First-principles data

HISS predicts that the (010) surface of CoPS [Pmn21] (8.7 Å film) (remark: doubtful) has a work function of 5.35 eV.

HSE12s predicts that the (11-20) facet of zirconium tungsten vanadium carbide Zr2WVC4 [R3m, no. 160] (d_slab = 7.9 Å) has a work function of 3.51 eV.